{"compound": "amorphous GeTeSe (atomic ratio Ge:Te:Se = 31:19:50)", "method": "r²SCAN with HSE06's shift", "remark": "a learned potential made the glass; this method failed a lab check: Tauc gap, between like materials", "calculated optical gap E_opt from Tauc extrapolation [eV]": 1.15}